HSE12 predicts that Sc$_{2}$Se$_{2}$Te (Immm) has a calculated E$_{g}$^dir of 2.409 eV.